First-principles data

PBEsol run on HfTaC₂ (110) surface (space group P4/mmm, No. 123), 9.0 Å slab finished: density of states within about 0.2 eV of the Fermi level = 0.210 states/eV per atom
r2SCAN run on ZnSiN₂ (11-20) surface (space group P3m1, No. 156), 7.6 Å slab finished: mean distance to the nearest neighbour = 1.760 Å, distance between the film's outermost nuclei = 6.659 Å, shortest distance between two atoms = 1.626 Å